Simulation summary

CuSrH3 (space group Pm-3m), Pt substituting for Cu, 1 in 8 / LDA / density of states within about 0.4 eV of the Fermi level 0.072 states/eV per atom
trigonal Pd6GeSi2 (space group P3), aluminum dopant on a silicon site (AlSi) (site 1 of 2), sublattice concentration 1/6 / PBE / lattice constant a 6.666 Å / lattice constant c 3.465 Å / mean distance from the doped site to its 9 nearest neighbours 2.614 Å / change in volume per atom 0.360 %